DFT results

Compound & Space group & System & Theory & Remark & Overall reaction energy per atom removed [eV] \\
\hline
(111) CaF$_{2}$ & - & reaction Ca* + 2 F* + 2 Hacac(g) → Ca vacancy + Ca(acac)2(g) + 2 HF(g) at a top Ca atom (originally bonded to 7 F), 1.52 nm² supercell & RPBE//r²SCAN+rVV10 & r2SCAN+rVV10 missed its lab check on which materials etch & 3.87 \\
LaF$_{3}$ bulk & P-3c1 & etch reaction LaF3(s) + CH3OH(g) → LaF2(OCH3)(g) + HF(g) & ωB97M-V//r²SCAN+rVV10 & only r2SCAN+rVV10 has a lab check's verdict & 5.37 \\
HfF$_{4}$ bulk & C2/c & etch reaction HfF4(s) + 3 HI(g) → HfFI3(g) + 3 HF(g) & HSE06-D3(BJ)//r²SCAN+rVV10 & only r2SCAN+rVV10 has a lab check's verdict & 3.03 \\
bulk InF3 & R-3c & etch reaction InF3(s) + 2 pyridine(g) → InF3(py)2(g) (py = pyridine) & r²SCAN+rVV10 & - & 0.79 \\
CoCl$_{2}$(10$\bar{1}$4) slab with one more CoCl$_{2}$ unit & - & reaction Co* + 2 Cl* + pyridine(g) → CoCl2(py)(g) (py = pyridine) at the added Co atom (originally bonded to 4 Cl), 1.49 nm² supercell & RPBE//r²SCAN+rVV10 & not checked against measurements; its electronic state is in doubt & -0.64 \\
amorphous Al$_{2}$O$_{3}$ surface with an F coverage of 7.2 nm⁻² & - & reaction Al* + 3 F* + SiI4(g) → Al vacancy + AlF2I(g) + SiFI3(g) at a top Al atom (originally bonded to 2 O and 2 F), 1.11 nm² supercell & rev-vdW-DF2//r²SCAN+rVV10 & r2SCAN+rVV10 missed its lab check on which materials etch; one patch of a glass that a learned potential made; the surface is metastable, as it has a lower form & 2.61 \\
HfF$_{4}$ bulk & C2/c & etch reaction HfF4(s) + CH3CN(g) → HfF4(CH3CN)(g) & ωB97M-V//r²SCAN+rVV10 & only r2SCAN+rVV10 has a lab check's verdict & 1.94 \\
amorphous HfO$_{2}$ surface with an F coverage of 6.7 nm⁻² & - & reaction Hf* + 4 F* + 4 HBr(g) → Hf vacancy + HfBr4(g) + 4 HF(g) at a top Hf atom (originally bonded to 5 F and 1 O), 1.19 nm² supercell & HSE06-D3(BJ)//r²SCAN+rVV10 & r2SCAN+rVV10 missed its lab check on which materials etch; one patch of a glass that a learned potential made; the surface is metastable, as it has a lower form & 4.39 \\
fluorinated monoclinic ZrO2(-111), with 18.0 F per nm² & - & reaction Zr* + 4 F* + 4 Hacac(g) → Zr vacancy + Zr(acac)4(g) + 4 HF(g) at a top Zr atom (originally bonded to already come out onto the surface, 6.4 Å from its site, and has 6 F), in a rebuilt form of the surface, 1.33 nm² cell & r²SCAN+rVV10 & this method missed its lab check on which materials etch; the surface has many rebuilt forms, and lower ones may exist; the surface is metastable, as it has a lower form & 2.60 \\
amorphous ZrF$_{4}$ & - & reaction Zr* + 4 F* + 3 HCl(g) → Zr vacancy + ZrFCl3(g) + 3 HF(g) at a top Zr atom (originally bonded to 6 F), 1.39 nm² supercell & RPBE//r²SCAN+rVV10 & r2SCAN+rVV10 missed its lab check on which materials etch; one site of one small amorphous model & 2.06 \\
5-coordinated surface site of GaF$_{3}$ (01$\bar{1}$2) & - & reaction Ga* + 3 F* + 2 pyridine(g) → Ga vacancy + GaF3(py)2(g) (py = pyridine) at a top Ga atom (originally bonded to 5 F), 2.01 nm² supercell & HSE06-D3(BJ)//r²SCAN+rVV10 & not checked against measurements & 1.65 \\
fluorinated rutile SnO2(110), with 9.3 F per nm² & - & reaction Sn* + 4 F* + CH3OH(g) → Sn vacancy + SnF3(OCH3)(g) + HF(g) at a top Sn atom (originally bonded to 5 O and 1 F), 1.29 nm² cell & r²SCAN+rVV10 & this method missed its lab check on which materials etch; sensitive to the slab's thickness & 6.18 \\
fluorinated bixbyite In$_{2}$O$_{3}$(111) with 3.4 F/nm² & - & reaction In* + 3 F* + 2 SiCl4(g) → In vacancy + InFCl2(g) + 2 SiFCl3(g) at a top In atom (originally bonded to 3 O and 3 F), 1.78 nm² supercell & r²SCAN+rVV10 & this method missed its lab check on which materials etch & 4.30 \\
AlF$_{3}$ bulk & R-3c & etch reaction AlF3(s) + CO(g) → AlF3(CO)(g) & HSE06-D3(BJ)//r²SCAN+rVV10 & only r2SCAN+rVV10 has a lab check's verdict & 2.45 \\
fluorinated hexagonal wurtzite (P6_3mc) ZnO(10$\bar{1}$0) with 11.9 F/nm² & - & reaction Zn* + 2 F* + SiBr4(g) → Zn vacancy + ZnFBr(g) + SiFBr3(g) at a top Zn atom (originally bonded to 4 F and 1 O), 1.34 nm² supercell & rev-vdW-DF2//r²SCAN+rVV10 & r2SCAN+rVV10 missed its lab check on which materials etch; the surface is metastable, as it has a lower form & 0.95 \\
bulk AgCl & Fm-3m & etch reaction AgCl(s) + CH4(g) → Ag(CH3)(g) + HCl(g) & RPBE//r²SCAN+rVV10 & only r2SCAN+rVV10 has a lab check's verdict & 2.39 \\